Relaxed structures from a DFT study of TaN (P-62m); ε-phase structure, in shear on (11-20) along [0001]

They can include metastable forms, forms that only their symmetry keeps from distorting, and reference structures, such as a clean host or a free molecule. Many lattices were held, and may come from another functional.

The crystal (TaN), relaxed in r2SCAN with its shear strain held at 1.4% and its other strains free:
{"group": "Cm", "cell": {"a": 5.202, "b": 9.008, "c": 2.909, "beta": 90.8}, "sites": [["N", "2a", 0.1076, 0.5, 0.0008], ["N", "4b", 0.1962, 0.1962, 0.9996], ["Ta", "2a", 0.5, 0.5, 0], ["Ta", "4b", 0, 0.3333, 0.5]]}

The crystal (TaN), relaxed in r2SCAN with its shear strain held at 3.5% and its other strains free:
{"group": "Cm", "cell": {"a": 5.209, "b": 9.008, "c": 2.909, "beta": 92.0}, "sites": [["N", "2a", 0.1078, 0.5, 0.0021], ["N", "4b", 0.1961, 0.1961, 0.999], ["Ta", "2a", 0.4999, 0.5, 0], ["Ta", "4b", 0.0001, 0.3334, 0.5]]}

The crystal (TaN), relaxed in r2SCAN with its shear strain held at 7% and its other strains free:
{"group": "Cm", "cell": {"a": 5.232, "b": 9.007, "c": 2.911, "beta": 93.99}, "sites": [["N", "2a", 0.1085, 0.5, 0.0042], ["N", "4b", 0.1955, 0.1959, 0.9981], ["Ta", "2a", 0.4996, 0.5, 0.9999], ["Ta", "4b", 0.0004, 0.3336, 0.4998]]}

The crystal (TaN), relaxed in r2SCAN with its shear strain held at 10.5% and its other strains free:
{"group": "Cm", "cell": {"a": 5.272, "b": 9.001, "c": 2.913, "beta": 95.95}, "sites": [["N", "2a", 0.1097, 0.5, 0.006], ["N", "4b", 0.1944, 0.1956, 0.9978], ["Ta", "2a", 0.4992, 0.5, 0.0009], ["Ta", "4b", 0.0011, 0.3339, 0.4988]]}

The crystal (TaN), relaxed in r2SCAN with its shear strain held at 14% and its other strains free:
{"group": "Cm", "cell": {"a": 5.328, "b": 8.991, "c": 2.918, "beta": 97.86}, "sites": [["N", "2a", 0.1112, 0.5, 0.0074], ["N", "4b", 0.1926, 0.1954, 0.999], ["Ta", "2a", 0.4985, 0.5, 0.002], ["Ta", "4b", 0.0026, 0.3342, 0.4963]]}

The crystal (TaN), relaxed in r2SCAN with its shear strain held at 21% and its other strains free:
{"group": "Cm", "cell": {"a": 5.495, "b": 8.937, "c": 2.938, "beta": 101.47}, "sites": [["N", "2a", 0.1167, 0.5, 0.0013], ["N", "4b", 0.1839, 0.1968, 0.0127], ["Ta", "2a", 0.4974, 0.5, 0.013], ["Ta", "4b", 0.0091, 0.3345, 0.4801]]}

The crystal (TaN), relaxed in r2SCAN with its shear strain held at 19.25% and its other strains free:
{"group": "Cm", "cell": {"a": 5.45, "b": 8.951, "c": 2.93, "beta": 100.59}, "sites": [["N", "2a", 0.1153, 0.5, 0.0041], ["N", "4b", 0.1863, 0.1964, 0.0082], ["Ta", "2a", 0.4976, 0.5, 0.0094], ["Ta", "4b", 0.0072, 0.3344, 0.4851]]}

The crystal (TaN), relaxed in r2SCAN with its shear strain held at 17.5% and its other strains free:
{"group": "Cm", "cell": {"a": 5.404, "b": 8.967, "c": 2.925, "beta": 99.7}, "sites": [["N", "2a", 0.1137, 0.5, 0.0058], ["N", "4b", 0.1888, 0.196, 0.0042], ["Ta", "2a", 0.498, 0.5, 0.0064], ["Ta", "4b", 0.0054, 0.3343, 0.4897]]}

The crystal (TaN), relaxed in PBEsol with its shear strain held at 1.4% and its other strains free:
{"group": "Cm", "cell": {"a": 5.183, "b": 8.975, "c": 2.896, "beta": 90.8}, "sites": [["N", "2a", 0.1067, 0.5, 0.0011], ["N", "4b", 0.1966, 0.1966, 0.9995], ["Ta", "2a", 0.5, 0.5, 0], ["Ta", "4b", 0, 0.3333, 0.5]]}

The crystal (TaN), relaxed in PBEsol with its shear strain held at 3.5% and its other strains free:
{"group": "Cm", "cell": {"a": 5.19, "b": 8.975, "c": 2.896, "beta": 92.0}, "sites": [["N", "2a", 0.1069, 0.5, 0.0027], ["N", "4b", 0.1965, 0.1966, 0.9987], ["Ta", "2a", 0.4999, 0.5, 0], ["Ta", "4b", 0.0001, 0.3334, 0.5]]}

The crystal (TaN), relaxed in PBEsol with its shear strain held at 7% and its other strains free:
{"group": "Cm", "cell": {"a": 5.213, "b": 8.973, "c": 2.898, "beta": 93.99}, "sites": [["N", "2a", 0.1076, 0.5, 0.0054], ["N", "4b", 0.196, 0.1963, 0.9976], ["Ta", "2a", 0.4996, 0.5, 0.9998], ["Ta", "4b", 0.0004, 0.3336, 0.4999]]}

The crystal (TaN), relaxed in PBEsol with its shear strain held at 10.5% and its other strains free:
{"group": "Cm", "cell": {"a": 5.252, "b": 8.969, "c": 2.9, "beta": 95.95}, "sites": [["N", "2a", 0.1086, 0.5, 0.008], ["N", "4b", 0.1951, 0.1959, 0.9969], ["Ta", "2a", 0.499, 0.5, 0], ["Ta", "4b", 0.0011, 0.3339, 0.4992]]}

The crystal (TaN), relaxed in PBEsol with its shear strain held at 14% and its other strains free:
{"group": "Cm", "cell": {"a": 5.307, "b": 8.959, "c": 2.904, "beta": 97.86}, "sites": [["N", "2a", 0.1103, 0.5, 0.0098], ["N", "4b", 0.1934, 0.1956, 0.9974], ["Ta", "2a", 0.4984, 0.5, 0.0015], ["Ta", "4b", 0.0023, 0.3342, 0.4969]]}

The crystal (TaN), relaxed in PBEsol with its shear strain held at 21% and its other strains free:
{"group": "Cm", "cell": {"a": 5.479, "b": 8.901, "c": 2.922, "beta": 101.46}, "sites": [["N", "2a", 0.1163, 0.5, 0.0044], ["N", "4b", 0.1846, 0.1968, 0.011], ["Ta", "2a", 0.4971, 0.5, 0.0122], ["Ta", "4b", 0.0087, 0.3345, 0.4806]]}

The crystal (TaN), relaxed in PBEsol with its shear strain held at 19.25% and its other strains free:
{"group": "Cm", "cell": {"a": 5.429, "b": 8.921, "c": 2.914, "beta": 100.59}, "sites": [["N", "2a", 0.1146, 0.5, 0.0075], ["N", "4b", 0.1873, 0.1963, 0.0059], ["Ta", "2a", 0.4974, 0.5, 0.0082], ["Ta", "4b", 0.0067, 0.3345, 0.4862]]}

The crystal (TaN), relaxed in PBEsol with its shear strain held at 17.5% and its other strains free:
{"group": "Cm", "cell": {"a": 5.384, "b": 8.935, "c": 2.91, "beta": 99.7}, "sites": [["N", "2a", 0.1129, 0.5, 0.0088], ["N", "4b", 0.1897, 0.196, 0.0023], ["Ta", "2a", 0.4977, 0.5, 0.0054], ["Ta", "4b", 0.005, 0.3344, 0.4906]]}

The crystal (TaN), relaxed in RPBE with its shear strain held at 1.4% and its other strains free:
{"group": "Cm", "cell": {"a": 5.254, "b": 9.098, "c": 2.936, "beta": 90.8}, "sites": [["N", "2a", 0.108, 0.5, 0.0009], ["N", "4b", 0.196, 0.196, 0.9996], ["Ta", "2a", 0.5, 0.5, 0], ["Ta", "4b", 0, 0.3333, 0.5]]}

The crystal (TaN), relaxed in RPBE with its shear strain held at 3.5% and its other strains free:
{"group": "Cm", "cell": {"a": 5.26, "b": 9.097, "c": 2.937, "beta": 92.0}, "sites": [["N", "2a", 0.1081, 0.5, 0.0022], ["N", "4b", 0.1959, 0.196, 0.9989], ["Ta", "2a", 0.4999, 0.5, 0], ["Ta", "4b", 0.0001, 0.3334, 0.5]]}

The crystal (TaN), relaxed in RPBE with its shear strain held at 7% and its other strains free:
{"group": "Cm", "cell": {"a": 5.284, "b": 9.096, "c": 2.939, "beta": 93.99}, "sites": [["N", "2a", 0.1087, 0.5, 0.0045], ["N", "4b", 0.1954, 0.1957, 0.9978], ["Ta", "2a", 0.4996, 0.5, 0.0001], ["Ta", "4b", 0.0005, 0.3336, 0.4999]]}

The crystal (TaN), relaxed in RPBE with its shear strain held at 10.5% and its other strains free:
{"group": "Cm", "cell": {"a": 5.323, "b": 9.091, "c": 2.942, "beta": 95.95}, "sites": [["N", "2a", 0.1098, 0.5, 0.0064], ["N", "4b", 0.1943, 0.1954, 0.9978], ["Ta", "2a", 0.4991, 0.5, 0.0005], ["Ta", "4b", 0.0012, 0.3339, 0.4988]]}

The crystal (TaN), relaxed in RPBE with its shear strain held at 14% and its other strains free:
{"group": "Cm", "cell": {"a": 5.381, "b": 9.077, "c": 2.947, "beta": 97.86}, "sites": [["N", "2a", 0.1116, 0.5, 0.0074], ["N", "4b", 0.1922, 0.1954, 0.9993], ["Ta", "2a", 0.4986, 0.5, 0.0024], ["Ta", "4b", 0.0027, 0.3342, 0.4959]]}

The crystal (TaN), relaxed in RPBE with its shear strain held at 15.75% and its other strains free:
{"group": "Cm", "cell": {"a": 5.417, "b": 9.066, "c": 2.951, "beta": 98.78}, "sites": [["N", "2a", 0.1127, 0.5, 0.0068], ["N", "4b", 0.1905, 0.1956, 0.0017], ["Ta", "2a", 0.4983, 0.5, 0.0039], ["Ta", "4b", 0.004, 0.3342, 0.493]]}

The crystal (TaN), relaxed in RPBE with its shear strain held at 21% and its other strains free:
{"group": "Cm", "cell": {"a": 5.552, "b": 9.02, "c": 2.969, "beta": 101.46}, "sites": [["N", "2a", 0.117, 0.5, 0.0008], ["N", "4b", 0.1834, 0.1966, 0.0135], ["Ta", "2a", 0.4974, 0.5, 0.0133], ["Ta", "4b", 0.0094, 0.3343, 0.4794]]}

The crystal (TaN), relaxed in RPBE with its shear strain held at 19.25% and its other strains free:
{"group": "Cm", "cell": {"a": 5.504, "b": 9.035, "c": 2.962, "beta": 100.59}, "sites": [["N", "2a", 0.1156, 0.5, 0.0033], ["N", "4b", 0.1859, 0.1963, 0.009], ["Ta", "2a", 0.4977, 0.5, 0.01], ["Ta", "4b", 0.0075, 0.3344, 0.4843]]}

The crystal (TaN), relaxed in RPBE with its shear strain held at 17.5% and its other strains free:
{"group": "Cm", "cell": {"a": 5.458, "b": 9.052, "c": 2.955, "beta": 99.69}, "sites": [["N", "2a", 0.114, 0.5, 0.0055], ["N", "4b", 0.1883, 0.1959, 0.0049], ["Ta", "2a", 0.498, 0.5, 0.0066], ["Ta", "4b", 0.0057, 0.3343, 0.489]]}
